1. abstraction RhCl(CO)2(g) + GeH3(g) → Rh(CO)2(g) + GeH3Cl(g): PBE0-D3(BJ)//ωB97X-D3(BJ) (remark: the same calculation in ωB97M-V missed its lab check on transition metals' reaction enthalpies) reaction enthalpy at 298 K -42.0 kJ/mol
2. amorphous indium-zinc oxide (5:1 In:Zn), O atom (bonded to 2 In and 2 Zn at 1.97 to 2.22 Å), melt-quench model no. 4, without defects: DFT (r2SCAN) (remark: such values missed their lab check; a learned potential made the glass) quadrupole coupling C_Q of ¹⁷O 3.10 MHz, field-gradient asymmetry η 0.84
3. reaction NH2* → NH* + H* on Mo(321) precovered with 14.4 NH per nm², 1.11 nm² surface supercell: r2SCAN+rVV10//rev-vdW-DF2 (remark: the same calculation in rev-vdW-DF2 missed its lab check on clean surfaces' barriers; the barrier may be too high, as the path starts above the reactants' lowest state; the layer rearranges into a higher form than its reference, and a lower one may exist; the search may have missed a lower arrangement of the layer) activation barrier from the adsorbed reactant 1.79 eV, reverse activation barrier from the separately adsorbed products 1.67 eV, energy of the transition state less that on the clean surface, both relative to the gas 1.12 eV
4. aqueous In-O scission with HF2⁻ as the etching species (In(OH)F(H2O)-OIn(OH)2(H2O) cluster for In2O3), 3 extra explicit H2O, [etchant] = 1 M, incoming ligand coordinates to the metal first: ωB97M-V/SMD//B3LYP-D4 (remark: this method missed its lab check; includes the metal's uptake of water; the metal may hold too few waters; forms with a further bridge, which can be much lower, were left out) Gibbs energy of the product complex relative to the separated reactants (25 °C) -65.8 kJ/mol
5. 2H-MoS2 (space group P63/mmc) with N replacing 2.08% of the S atoms (7.7×10²⁰ cm⁻³), layered bulk crystal, periodic neutral dopants, pristine r2SCAN+rVV10 cell, no SOC: TASK on r2SCAN+rVV10 geometries (remark: not checked against measurements) spectral weight kept by the unfolded band (at the Fermi surface) 55 %, share of the band on N (at the Fermi surface) 10 %, share of the band on the replaced atom before doping (at the Fermi surface) 0.7 %
6. C on Si's site near the interface of nitrided SiO2 on the polar faces of 4H-SiC, 0.7 Å into the 4H-SiC from interface 1, the Si face, (0001), of 4H-SiC against nitrided SiO2, at a site bonded to 3 C + 1 N: DFT (r2SCAN) (remark: one site in one model; the same calculation in HSE06 missed its lab check) transition level above valence band of 4H-SiC (+1/0) 0.10 eV
7. a Ga vacancy near the interface of pseudomorphic Al0.25Ga0.75N on GaN(0001), 1.6 Å into the Al0.25Ga0.75N from interface 1, the Ga face, (0001), of GaN against Al0.25Ga0.75N, at a site bonded to 4 N: hybrid DFT (HSE06) (remark: one site in one model; a broken-symmetry spin state) net spin moment (charge state +1) 0.00 μB, shortest distance across the vacancy, N-N (charge state +1) 3.55 Å, largest Hirshfeld spin of one atom, on N (charge state +1) 0.76 μB
8. Mo3Si (Pm-3n), free-standing 0.43 nm thick (110) film, 5 atomic layers, both faces Si-terminated, 300 K, current along [1-10]: RPBE on rescaled r2SCAN geometries (remark: not checked against measurements) ballistic conductance per width (Fermi level shifted by +0.2 eV) 3.55 G₀/nm
9. clean (-111) face of ZrO2 in the monoclinic phase, surface O atom (bonded to 3 Zr, and to Si of the adsorbate; 0.6 Å below the adsorbate-free surface's top heavy atom) beside intact adsorbed SiH3(NiPr2), adsorbate coverage of 0.75 per nm²: r2SCAN ΔSCF on r2SCAN+rVV10 geometries (remark: its lab check passed, but had no case like this) core-level O 1s binding energy (from the vacuum level of the adsorbate-free surface, calibrated to one measured line) 535.93 eV, core-level O 1s binding-energy shift (relative to the substrate's own line) 0.78 eV, initial-state part of the O 1s shift (relative to the substrate's own line) 0.34 eV, final-state (screening) part of the O 1s shift (relative to the substrate's own line) 0.44 eV
10. Zn vacancy with added H near the interface of amorphous Al2O3 on ZnO(11-20), at a depth of 2.3 Å in the ZnO from interface 1: TASK (remark: one site in one model; shallow levels aren't counted) stable charge with the Fermi level at the VBM of ZnO 0.00 e, stable charge with the Fermi level at the CBM of ZnO -1 e
11. silicon carbide (SiC) (F-43m), Ga_Si at the C core of the 30° Shockley partial dislocation, Burgers vector 1/6⟨112⟩, line along ⟨110⟩, glide plane (111), core structure: glide set, with its core atoms paired along the line, one defect per 12.3 Å of line: HSE06 on r2SCAN geometries (remark: not checked against measurements) most stable charge state (at the core, Fermi level at mid-gap) -1 e, most stable charge state (in the bulk, Fermi level at mid-gap) -1 e, transition level above the bulk valence band (0/-1, at the core) 0.90 eV, transition level above the bulk valence band (0/-1, in the bulk) 0.25 eV
12. amorphous In-Ga-Zn oxide (In:Ga:Zn = 2:3:1), In atom (bonded to 6 O; 3.48 Å from the defect) at interstitial H (charge +1; as a hydroxyl; nearest metals Ga at 2.4 Å, Ga at 2.5 Å, Ga at 3.2 Å, Ga at 3.2 Å and In at 3.5 Å): HSE06 on r2SCAN geometries (remark: such values missed their lab check, which had only other elements; a learned potential made the glass; includes a lasting rearrangement of the glass; the sign means little, as η is near 1) quadrupole coupling C_Q of ¹¹⁵In 165 MHz
13. Cu diffusion along the Σ13 (31-40)[0001] symmetric tilt grain boundary in hcp Ru: DFT (PBEsol) (remark: the same calculation in r2SCAN missed its lab check) migration barrier of the pair of substitutional Cu and a vacancy on Ru sites (along [0001]) 1.70 eV, migration barrier of the pair of substitutional Cu and a vacancy on Ru sites (along [5-720]) 1.84 eV, migration barrier of the Cu interstitial or interstitialcy (along [0001]) 1.76 eV, migration barrier of the Cu interstitial or interstitialcy (along [5-720]) 2.12 eV
14. reaction iPr-amd* → CH3CH(CH3)NC(CH3)NC(CH3)CH3* + H* on Al-terminated Ni2Al3(10-11), iPr-amd: N,N'-diisopropylacetamidinate: r2SCAN+rVV10//rev-vdW-DF2 (remark: not checked against measurements) reaction energy (each species adsorbed separately) -0.11 eV
15. the reaction HCOOH* → HCO* + OH* on Ir(111) precovered with 3.9 CO per nm², 1.03 nm² cell: harmonic transition-state theory on rev-vdW-DF2 (remark: this method missed its lab check on clean surfaces' barriers; any barrier to entering the layer is left out) log10 of the reaction probability per collision from the gas (300 °C, if the layer doesn't block it) -3.3
16. V_O with added Cl near the a-HfO2/a-InGaZnO4 interface, depth in a-HfO2 = 5.7 Å, relative to interface 1: hybrid DFT (HSE06) (remark: one site in one model; a lower structure may be missing; the passivant doesn't stay bonded at the defect; includes a wider rearrangement of the stack; its depth differs with its charge; not checked against measurements) binding energy (positive if bound) relative to a free Cl atom (Fermi level at the VBM of amorphous InGaZnO4) 2.67 eV, binding energy (positive if bound) relative to a free Cl atom (Fermi level at mid-gap of amorphous InGaZnO4) 1.36 eV